LAK on r2SCAN geometries run on InGaZnO4 (amorphous), O atom (bonded to 2 In and 2 Zn; 3.87 Å from the defect) at an O vacancy holding one H (charge -1; as H on metal; the missing O was bonded to 1 In, 1 Ga and 1 Zn; nearest metals In at 1.9 Å, Ga at 2.1 Å, Zn at 2.1 Å, Ga at 2.8 Å and Ga at 3.2 Å) (remark: such values missed their lab check; a learned potential made the glass; it may ionize in a larger cell; metals trap two of the electrons, and in HSE06 such forms are almost never as stable as charge +1) finished: ¹⁷O quadrupolar coupling constant C_Q = -1.79 MHz